When Ge2Te3 (R-3m, #166) is calculated with r²SCAN+rVV10, the bulk elastic modulus is 34 GPa.

When Co4Ta4Si7 (I4/mmm, #139) is calculated with r²SCAN, the mean Bader atomic volume of tantalum is 13.9 Å^3, the mean Bader atomic volume of cobalt is 11.6 Å^3 and the mean Bader atomic volume of silicon is 12.8 Å^3.